Compound; Space group; Theory; Excess enthalpy over a mechanical mixture of P63mc ZnO and P63mc MgO [meV/atom]
Mg5ZnO6; P31m; DFT-PBE; -4.025